Calculated properties

Calculations on one Fe interstitial in organosilicate glass (SiCOH) with one CH3 per Si (charge 0, mean over cells' lowest sites) with DFT (r2SCAN) (remark: not checked against measurements; the glass is a bond-switching model) yield a solution energy with bulk iron as the reference state of 3.28 eV and a dissolution energy with respect to a free Fe atom of -1.34 eV.
With ωB97X-D3(BJ), we obtain for the gas-phase formation of SiH(CH3)(OH)2 and CH4 from SiH(CH3)2(OH) and H2O by protonolysis an activation entropy at 298 K and 1 bar relative to the separated reactants on the singlet surface of -166.7 J/(mol K) and a ΔZPE‡ (singlet, relative to separated reactants) of 2.3 kJ mol⁻¹.
Calculations on a Sc–Sc defect pair (Sc_Mg–Sc_Mg) in periclase (MgO) (charge 0, spin 1, about D2h symmetry, nucleus: Sc with 6 O at 2.17 to 2.25 Å, part of the defect and with the most spin, mean of 2 alike) with r2SCAN on HSE06 geometries (remark: not checked against measurements; the sign means little, as η is near 1) yield a nuclear quadrupole coupling constant of ⁴⁵Sc of 4.55 MHz.
Calculations on one impact of a neutral 25 eV H atom on reconstructed amorphous Al2O3 with F (incident along the normal, aimed at a point 0.1 Å from the highest Al atom, on a line that passes 0.84 Å from F 1.3 Å above the top and 0.10 Å from Al at the top, slab at 0 K) with r2SCAN molecular dynamics (remark: not checked against measurements; one trajectory, not a mean; a learned potential made the glass) yield a kinetic energy of the reflected hydrogen atom of 22.01 eV, a final-to-initial energy ratio of scattered H of 88.1 %, a θ_out of reflected H w.r.t. the surface normal of 43 deg and an angular deflection of the scattered hydrogen from its initial direction of 137 deg.
With transition-state theory on r2SCAN+rVV10, we obtain for the reaction SiH3* + H* → SiH2* + H2(g) (elimination from an adsorbed fragment; the group's H leaves with the other site's H) at neighbouring atoms of two dimers in one row (Ge-SiH3 and Ge-H) on otherwise H-terminated Ge(001)-(2×1) (2.56 nm² cell) (remark: not checked against measurements) a decadic logarithm of the kinetic constant for passing over the barrier, k in s⁻¹, at 300 °C of -5.6, a decadic logarithm of the kinetic constant for passing over the barrier, k in s⁻¹, at 400 °C of -2.5 and a decadic logarithm of the kinetic constant for passing over the barrier, k in s⁻¹, at 500 °C of -0.2.
Calculations on a Zn atom (bonded to 3 O and 1 H; to 4 O without the defect; 1.74 Å from the defect) at an O vacancy holding two H (charge 0; as two H on metals; the missing O was bonded to 4 Zn; nearest metals Zn at 1.9 Å, Zn at 1.9 Å, Zn at 1.9 Å, Zn at 2.2 Å and Ga at 3.5 Å) in amorphous phase of In-Ga-Zn-O with 5:1:6 cation stoichiometry with DFT (r2SCAN) (remark: such values missed their lab check; a learned potential made the glass) yield a ⁶⁷Zn quadrupole coupling constant (C_Q) of -20.9 MHz and a quadrupolar asymmetry parameter ηQ of 0.25.
With r2SCAN + T-matrix and Boltzmann transport, we obtain for substitutional H on the O site in ZnInGaO4 (space group R3m, no. 160) (ordered model, (1 Ga + 3 Zn)-coordinated O site, charge +1, no free-carrier scattering, 1e20 defects/cm³) (remark: this method missed its lab check on dopants that give free carriers; the defect's scattering is probably a little low; the real, disordered material conducts heat much less well) an average rate of phonon scattering by defects at 0.5 THz from bond-stiffness changes alone of 0.0074 ns⁻¹ and an average rate of phonon scattering by defects at 1 THz from bond-stiffness changes alone of 0.17 ns⁻¹.
Calculations on a Si dangling bond (backed by two Si and one Ge, a model of the Pb1 centre) near the interface of SiO2 on Si0.75Ge0.25(001) strained to the silicon lattice (1.0 Å into the Si0.75Ge0.25 from interface 1, total charge -1, reaction: Si-H → H in one of that atom's back bonds) with hybrid DFT (HSE06) (remark: one path at one site in one model; a carrier stays in the bands, so the reacting atoms have another charge; this method missed its lab check) yield an Ea (forward) of 1.97 eV, a reverse barrier of 0.05 eV and an energy change of the reaction (products minus reactants) of 1.91 eV.
Calculations on the first transition state in the aqueous oxidation of the Si-Si bond of SiH3-SiH3 (a cluster model of silicon) by H2O2 (4 further explicit waters, etchant at 1 mol/L, multistep oxidation; at this point: Si-O forms and 2 H transfers) with ωB97M-V/SMD//B3LYP-D4 yield a Si(central)–Si(leaving) Wiberg index of 0.97, an intrinsic atomic orbital (IAO) charge on the Si center of 0.34 e and a net atomic charge of the leaving Si from IAO population analysis of 0.48 e.
Calculations on the surface reaction Rh(CH2CHCH2)2* + O* ⟶ Rh(CH2CHCH2)* + CH2CH(CH2)O* on the Rh(100) slab with r2SCAN+rVV10//rev-vdW-DF2 (remark: the same calculation in rev-vdW-DF2 missed its lab check; only an estimate, as no saddle converged) yield a barrier height from the separately adsorbed reactants of 1.39 eV.
Calculations on the etch step *Zr + *NH2 + HF(g) → *Zr-F + NH3(g) (HF turning NH2 into NH3; once the site has reacted with 2 HF) on bare ZrN(100) surface (1.36 nm² cell) with r2SCAN+rVV10 (remark: not checked against measurements) yield a forward activation barrier starting from the adsorbed reactant of 0.35 eV, an ETS relative to the separated reactants of -0.60 eV and a reverse barrier from the adsorbed products of 1.58 eV.
With PBEsol ΔSCF on r2SCAN+rVV10 geometries, we obtain for a Si atom (in Cl5Si2; bonded to 3 Cl and Si) of reacted Si2Cl6 (split into Cl5Si2 (on O) and Cl (on Zn)) on hydroxylated wurtzite ZnO(0001), with 5.6 bridging OH per nm² (coverage 0.92 per nm²) (remark: not checked against measurements; the slab has an unscreened polarization field; other products may be lower) a Si 2p3/2 binding energy shift relative to Si bonded to 3 Cl and Si in gas-phase Si2Cl6 of -2.71 eV.
Calculations on an O atom (bonded to 3 Ga and 1 Zn; to 2 Ga and 1 Zn without the defect; 3.81 Å from the defect) at interstitial H (charge -1; as a hydroxyl; nearest metals Zn at 2.2 Å, Zn at 2.3 Å, Ga at 2.4 Å, Ga at 2.5 Å and Zn at 2.6 Å) in amorphous Ga-Zn oxide (Ga:Zn = 1:1) with DFT (r2SCAN) (remark: such values missed their lab check; a learned potential made the glass; metals trap two of the electrons; includes a lasting rearrangement of the glass) yield a C_Q(¹⁷O) of 3.83 MHz and a quadrupolar asymmetry parameter ηQ of 0.29.
With DFT (PBEsol), we obtain for the band of the umbrella of CH3 bonded to O (one mode per cell) at the reacting site before the step OMe* → H2C=O* + H* (earlier: OMe is adsorbed alone) on bare Mo(110) (1.1 nm² cell) (remark: such values missed their lab check in r2SCAN+rVV10) a wave number (harmonic) of 1378 cm⁻¹.
Calculations on a free-standing (010) slab of polar orthorhombic (Pca21) ZrO2 with 6 cation layers (polar axis c, with 4 H2O taken up on each face per 27 Å² cell) with HSE06 on r2SCAN+rVV10 geometries (remark: not checked against measurements; the bare film is only metastable; some molecules are loosely bound and turn easily; sensitive to the arrangement of H) yield an ionisation potential shift relative to the clean slab (measured from the bulk valence band maximum, averaged over the two faces) of 0.27 eV.
Calculations on a Ga atom (bonded to 5 O; 3.39 Å from the defect) at an O vacancy holding two H (charge 0; as two H on metals; the missing O was bonded to 2 Ga and 1 Zn; nearest metals Zn at 1.7 Å, Ga at 2.3 Å, Ga at 2.3 Å, Zn at 3.4 Å and Ga at 3.4 Å) in non-crystalline Ga-Zn oxide of metal composition Ga:Zn = 1:2 with LAK on r2SCAN geometries (remark: such values missed their lab check; a learned potential made the glass) yield a gallium-71 quadrupolar coupling C_Q of -17.0 MHz.
With LAK on r2SCAN geometries, we obtain for a Ga atom (bonded to 4 O; 3.77 Å from the defect) at an O vacancy with one H 3.7 Å away (charge +1; as H on metal; the missing O was bonded to 3 In and 2 Zn; the metals nearest to the vacant site are Zn at 2.2 Å, In at 2.2 Å, In at 2.3 Å, In at 2.5 Å and Zn at 2.5 Å) in amorphous phase of In-Ga-Zn-O with 2:1:3 cation stoichiometry (remark: such values missed their lab check; a learned potential made the glass) a gallium-71 quadrupolar coupling C_Q of 17.4 MHz.
Calculations on Ti on Sb's site in BiSbTe3 (space group P2/m) (an ordered alloy) with hybrid DFT (HSE06) (remark: an unsure finite-size correction; spin-orbit coupling matters here, and is left out; less sure for a partly filled d or f shell; a charge may not be stable; this method missed its lab check) yield an E(+1/0) - E_VBM of 0.07 eV and an E_CBM - E(+1/0) of 0.57 eV.
With HISS, we obtain for H at an interstitial site in amorphous In-Sn oxide (In:Sn = 9:1 at. ratio) (153-atom sample no. 3, Fermi level at the conduction band minimum, against ½H2) (remark: a learned potential made the glass; not checked against measurements) a site-minimum formation energy, charge +1 of -1.15 eV and an energy of formation at the most favourable site (charge -1, only the hydride included at -1) of 0.79 eV.
With DFT (PBEsol), we obtain for a 4-atom Re cluster on the bare TaC(100) surface (lowest form found, unreacted with the surface) (remark: the same calculation in r2SCAN+rVV10 missed its lab check) a −E_form per atom of the adsorbed cluster, relative to isolated adatoms (positive = stable) of 2.03 eV, an E_(N−1) + E1 − EN (adsorbed clusters and isolated adatom) of 3.71 eV, an energy per metal atom referenced to the bulk phase of the metal of 1.69 eV, a mean adsorption energy per atom relative to free atoms (positive = exothermic) of 7.09 eV and a fragmentation energy into adsorbed clusters of 2 and 2 atoms of 3.72 eV.
Calculations on B_i migration in Mo2C (space group Pbcn, no. 60) with RPBE on rescaled r2SCAN geometries (remark: not checked against measurements) yield a migration barrier for 3D diffusion without ZPE correction of 2.72 eV and an Em for 3D diffusion (incl. r2SCAN ZPE) of 2.70 eV.
Calculations on the transition structure for formation of HfClI3 and BCl2I via gas-phase ligand exchange of HfI4 with BCl3 (singlet path, step 2 of 2) with ωB97X-D3(BJ) yield an absolute value of the imaginary frequency of 152 cm⁻¹ and a Hirshfeld fragment charge (first reactant) of 0.12 e.
With PBEsol on r2SCAN geometries, we obtain for the recoil ejection of O from the surface of fluorinated (-111)-oriented surface of monoclinic-phase HfO2 with fluorine at 18.3 atoms per square nanometre (kick along the outward normal to the O atom, which has 3 O-Hf bonds to the surface and lies 1.84 Å below the highest atom, 1.31 nm² cell at 0 K) (remark: not checked against measurements) a ΔE for removal of neutral O to infinity (all atoms frozen) of 10.17 eV.
With ωB97X-D3(BJ), we obtain for gaseous Sc(NH2)2Cl a molecular dipole moment of 3.25 D.
With DFT (PBEsol), we obtain for Si self-diffusion along the Σ19 (331)[1-10] symmetric tilt grain boundary in diamond-cubic Si (charge 0) (remark: not checked against measurements; a filled level lies in the conduction band, so the defect's own charge may not be the cell's) a Si self-interstitial migration energy along [1-10] of 0.23 eV.
Calculations on Al on La's site next to Al on La's site in hexagonal La2O3 (space group P-3m1) (charge +1, spin 1/2, about C1 symmetry, nucleus: Al with 4 O at 1.77 to 1.86 Å and 1 Al at 2.65 Å, part of the defect, 5.96 Å from the atom with the most spin) with PBEsol on HSE06 geometries yield an e²qQ/h of ²⁷Al of 11.6 MHz and a net unpaired spin inside the atomic Voronoi polyhedron of 0.000 electrons.
Calculations on the Al-terminated θ-CuAl2(110) / 7 atomic planes of Ti-terminated rock-salt TiN(111) / Al-terminated θ-CuAl2(110) junction (listed from the bottom up, matched at 7:19:7 surface cells, strained by up to 1.8%, each crystal's close-packed rows turned from the last one's by 10° then 10°) with DFT (PBEsol) (remark: the same calculation in r2SCAN missed its lab check; an idealized interface; a lead's crystal is distorted beside the interface) yield a Wad of the TiN on the lower CuAl2 of 3.26 J m⁻².
Calculations on a Co atom (in C6H5CoO; bonded to 6 C, and to 3 Al of the surface) of the adsorbed product of the step CoCp(CO)2 → Co(C5H5)(CO)* + CO* on bare Al(111) surface (coverage 0.91 per nm²) with r2SCAN ΔSCF on r2SCAN+rVV10 geometries (remark: not checked against measurements; the product may have lower forms; less sure for a transition metal in a compound) yield a core-level Co 2p3/2 binding-energy shift (relative to Co bonded to 7 C in gaseous CoCp(CO)2, after adding the adsorbate-free surface's work function) of -3.23 eV, an initial-state part of the Co 2p3/2 shift (relative to Co bonded to 7 C in gaseous CoCp(CO)2, after adding the adsorbate-free surface's work function) of 0.01 eV and a final-state (screening) part of the Co 2p3/2 shift (relative to Co bonded to 7 C in gaseous CoCp(CO)2, after adding the adsorbate-free surface's work function) of -3.24 eV.
With r2SCAN+rVV10, we obtain for the 4-cation-layer brookite TiO2(111) slab in vacuum (indexed on a 9.2 × 5.4 × 5.1 Å cell, with 4 H2O taken up on each face per 74 Å² cell) (remark: not checked against measurements) an average bond length of surface OH bridging 2 metal atoms of 2.03 Å, an average Bader charge of surface OH bonded to 2 cations of -0.62 e, a ⟨dM–H2O⟩ for 1-coordinate surface H2O of 2.13 Å and an average Bader charge of surface H2O bonded to 1 cation of 0.03 e.
With r2SCAN+rVV10//rev-vdW-DF2, we obtain for the loss of one H atom from adsorbed Ir(CH2CHCH2)3 to the Ir(111) surface, leaving Ir(CH2CHCH2)2(CH2CHCH)* and H*, at a NH precoverage of 3.7 per nm² (1.61 nm² cell) (remark: the same calculation in rev-vdW-DF2 missed its lab check on clean surfaces' barriers; counts from the reactant's rearranged layer; the top may be too high, as its layer is in a higher form than the reactant's; the search may have missed a lower arrangement of the layer; the barrier may be far too high, as the top wasn't joined to the reactant; the barrier may be too low, as DFT didn't follow the whole path; any barrier to entering the layer is left out; no saddle, as the path falls straight to the products) a maximum energy along the proposed reaction path, relative to the gas-phase reactant of -0.52 eV.
With transition-state theory on RPBE with PBEsol's prefactor, we obtain for Al adatom at a close-packed V(110) step (remark: the same calculation in r2SCAN+rVV10 missed its lab check on barriers; the program warned about an electronic state) an on-terrace surface-diffusion hopping rate per path at 25 °C of 2.6e+10 s⁻¹ and an on-terrace surface-diffusion hopping rate per path at 100 °C of 6.5e+10 s⁻¹.
Calculations on the band of the Si-O stretch of O bonded to La and Si (one mode per cell) at the reacting site after the step La-O-H* + HfCl4 → La-O-HfCl3* + HCl (earlier: LaCp3 binds at O-H and loses Cp as CpH, then H2O replaces the grafted group's Cp with OH, releasing CpH (twice)) on α-cristobalite SiO2(101) with 4.9 single silanols per nm² (1.6 nm² cell) with rev-vdW-DF2 (remark: such values missed their lab check in r2SCAN+rVV10; the product may have lower forms) yield a wave number (harmonic) of 979 cm⁻¹.